Simulation summary

compound & space group & functional & nearest neighbours (Mn–Rh) [Å] & nearest neighbours (Rh–Cu) [Å] \\
\hline
MnRh2Cu & No. 123 & r²SCAN & 2.62 & 2.62 \\